{"formula": "YSeS", "sg": "Pmmm, no. 47", "case": "1 + 1 superlattice", "xc": "DFT-LDA", "onset of strong absorption (10 per μm) [eV]": 2.675, "reflectance at 589 nm [%]": 28.20, "refractive index at 589 nm": 3.245, "extinction coefficient at 589 nm": 0.239, "refractive index at 193 nm": 1.769, "extinction coefficient at 193 nm": 2.094}
{"formula": "NaLiSc2S4", "sg": "P3m1, no. 156", "case": "3 + 3 superlattice", "xc": "HSE", "onset of strong absorption (10 per μm) [eV]": 3.678, "reflectance at 589 nm [%]": 18.53, "refractive index at 589 nm": 2.511, "extinction coefficient at 589 nm": 0.000, "refractive index at 193 nm": 2.234, "extinction coefficient at 193 nm": 1.743}
{"formula": "cerium disulfide", "sg": "Fm-3m, no. 225", "xc": "r²SCAN", "onset of strong absorption (10 per μm) [eV]": 1.260, "reflectance at 589 nm [%]": 34.56, "refractive index at 589 nm": 2.810, "extinction coefficient at 589 nm": 1.631, "refractive index at 193 nm": 2.747, "extinction coefficient at 193 nm": 1.556}
{"formula": "TlAgS", "sg": "P4/nmm, no. 129", "xc": "WC", "onset of strong absorption (10 per μm) [eV]": 1.088, "reflectance at 589 nm [%]": 36.85, "refractive index at 589 nm": 3.652, "extinction coefficient at 589 nm": 1.221, "refractive index at 193 nm": 1.445, "extinction coefficient at 193 nm": 2.114}
{"formula": "Mg2SnGeO6", "sg": "Amm2, no. 38", "case": "2 + 2 superlattice", "xc": "HSE", "remark": "doubtful: the result may have an error that comes from the set-up or the analysis", "onset of strong absorption (10 per μm) [eV]": 5.381}
{"formula": "Ga2SSe2", "sg": "I41md, no. 109", "xc": "r2SCAN+rVV10", "onset of strong absorption (10 per μm) [eV]": 3.432, "reflectance at 589 nm [%]": 19.87, "refractive index at 589 nm": 2.609, "extinction coefficient at 589 nm": 0.004, "refractive index at 193 nm": 2.188, "extinction coefficient at 193 nm": 1.975}
{"formula": "Ga2S2Te", "sg": "I41md, no. 109", "xc": "r2SCAN+rVV10", "onset of strong absorption (10 per μm) [eV]": 2.863, "reflectance at 589 nm [%]": 23.20, "refractive index at 589 nm": 2.858, "extinction coefficient at 589 nm": 0.000, "refractive index at 193 nm": 2.035, "extinction coefficient at 193 nm": 1.936}
{"formula": "CaCdP", "sg": "C2/m, no. 12", "xc": "HSE", "onset of strong absorption (10 per μm) [eV]": 2.340, "reflectance at 589 nm [%]": 34.38, "refractive index at 589 nm": 3.832, "extinction coefficient at 589 nm": 0.107, "refractive index at 193 nm": 1.046, "extinction coefficient at 193 nm": 1.857}
{"formula": "lanthanum(III) selenide", "sg": "P21/m, no. 11", "xc": "GGA-PBEsol", "onset of strong absorption (10 per μm) [eV]": 2.236, "reflectance at 589 nm [%]": 31.71, "refractive index at 589 nm": 3.547, "extinction coefficient at 589 nm": 0.320, "refractive index at 193 nm": 1.715, "extinction coefficient at 193 nm": 2.307}
{"formula": "ordered Sn0.5Ge0.5Se2", "sg": "P2221, no. 17", "case": "4 + 4 superlattice", "xc": "GW (G₀W₀@r2SCAN)", "onset of strong absorption (10 per μm) [eV]": 3.033, "reflectance at 589 nm [%]": 21.75, "refractive index at 589 nm": 2.748, "extinction coefficient at 589 nm": 0.000, "refractive index at 193 nm": 2.003, "extinction coefficient at 193 nm": 1.917}
{"formula": "RbCN", "sg": "R3m", "xc": "HSE", "onset of strong absorption (10 per μm) [eV]": 7.629, "reflectance at 589 nm [%]": 4.560, "refractive index at 589 nm": 1.543, "extinction coefficient at 589 nm": 0.000, "refractive index at 193 nm": 1.748, "extinction coefficient at 193 nm": 0.000}
{"formula": "AgScS2", "sg": "I-42d, no. 122", "xc": "r²SCAN", "onset of strong absorption (10 per μm) [eV]": 2.774, "reflectance at 589 nm [%]": 22.82, "refractive index at 589 nm": 2.829, "extinction coefficient at 589 nm": 0.000, "refractive index at 193 nm": 1.826, "extinction coefficient at 193 nm": 1.186}
{"formula": "delafossite copper aluminum oxide", "sg": "R-3m, no. 166", "xc": "GGA-PBEsol", "onset of strong absorption (10 per μm) [eV]": 2.594, "reflectance at 589 nm [%]": 21.98, "refractive index at 589 nm": 2.765, "extinction coefficient at 589 nm": 0.000, "refractive index at 193 nm": 1.589, "extinction coefficient at 193 nm": 0.793}
{"formula": "BaPbTi2O6", "sg": "P4mm, no. 99", "case": "2 + 2 superlattice", "xc": "HSE", "onset of strong absorption (10 per μm) [eV]": 4.463, "reflectance at 589 nm [%]": 15.93, "refractive index at 589 nm": 2.328, "extinction coefficient at 589 nm": 0.000, "refractive index at 193 nm": 2.255, "extinction coefficient at 193 nm": 1.704}
{"formula": "BaCaMg4Sb4", "sg": "Cmme, no. 67", "case": "2 + 2 superlattice", "xc": "HSE", "onset of strong absorption (10 per μm) [eV]": 2.034, "reflectance at 589 nm [%]": 41.95, "refractive index at 589 nm": 4.580, "extinction coefficient at 589 nm": 0.653, "refractive index at 193 nm": 0.936, "extinction coefficient at 193 nm": 2.238}
{"formula": "RbAuC2", "sg": "P4/mmm, no. 123", "xc": "TASK", "onset of strong absorption (10 per μm) [eV]": 3.139, "reflectance at 589 nm [%]": 11.45, "refractive index at 589 nm": 2.023, "extinction coefficient at 589 nm": 0.000, "refractive index at 193 nm": 1.437, "extinction coefficient at 193 nm": 0.505}
{"formula": "InAl2NAsP", "sg": "Pc, no. 7", "case": "2 + 2 superlattice", "xc": "EV93", "remark": "doubtful: so small a gap may close between the k-points", "onset of strong absorption (10 per μm) [eV]": 2.623, "reflectance at 589 nm [%]": 26.53, "refractive index at 589 nm": 3.097, "extinction coefficient at 589 nm": 0.273, "refractive index at 193 nm": 1.810, "extinction coefficient at 193 nm": 2.414}
{"formula": "reidite (zirconium silicate)", "observed": "ZrSiO4 (zircon, I41/amd): refractive index 1.925 (at 589 nm)", "xc": "DD-RSH-CAM", "onset of strong absorption (10 per μm) [eV]": 7.498, "reflectance at 589 nm [%]": 9.469, "refractive index at 589 nm": 1.889, "extinction coefficient at 589 nm": 0.000, "refractive index at 193 nm": 2.138, "extinction coefficient at 193 nm": 0.000}
{"formula": "AgAuO2", "sg": "P21/m, no. 11", "case": "2 + 2 superlattice", "xc": "r2SCAN+D3(BJ)", "onset of strong absorption (10 per μm) [eV]": 0.700, "reflectance at 589 nm [%]": 35.03, "refractive index at 589 nm": 2.876, "extinction coefficient at 589 nm": 1.638, "refractive index at 193 nm": 1.648, "extinction coefficient at 193 nm": 1.367}
{"formula": "Pb3SnSeSTe2", "sg": "Pm, no. 6", "case": "2 + 2 superlattice", "xc": "GGA-PBEsol", "onset of strong absorption (10 per μm) [eV]": 0.985, "reflectance at 589 nm [%]": 67.17, "refractive index at 589 nm": 5.940, "extinction coefficient at 589 nm": 4.919, "refractive index at 193 nm": 1.175, "extinction coefficient at 193 nm": 1.708}
{"formula": "Mg3ZnSe4", "sg": "P-43m", "xc": "GW (G₀W₀@PBEsol)", "onset of strong absorption (10 per μm) [eV]": 4.386, "reflectance at 589 nm [%]": 14.36, "refractive index at 589 nm": 2.220, "extinction coefficient at 589 nm": 0.000, "refractive index at 193 nm": 2.870, "extinction coefficient at 193 nm": 1.470}
{"formula": "tetragonal germanium dioxide", "observed": "refractive index 2.05 (tetragonal, rutile)", "xc": "SCAN", "onset of strong absorption (10 per μm) [eV]": 4.903, "reflectance at 589 nm [%]": 11.51, "refractive index at 589 nm": 2.027, "extinction coefficient at 589 nm": 0.000, "refractive index at 193 nm": 2.271, "extinction coefficient at 193 nm": 0.284}
{"formula": "K2TaNbO6", "sg": "R3m", "case": "1 + 1 superlattice", "observed": "KTa0.5Nb0.5O3 (alloy): refractive index 2.275 (film, at 488 nm)", "xc": "HSE", "onset of strong absorption (10 per μm) [eV]": 4.496, "refractive index at 589 nm": 2.131, "extinction coefficient at 589 nm": 0.000}
{"formula": "TiGeO4", "sg": "I41/a, no. 88", "xc": "PBEsol0", "onset of strong absorption (10 per μm) [eV]": 5.063, "reflectance at 589 nm [%]": 14.67, "refractive index at 589 nm": 2.242, "extinction coefficient at 589 nm": 0.000, "refractive index at 193 nm": 2.837, "extinction coefficient at 193 nm": 1.036}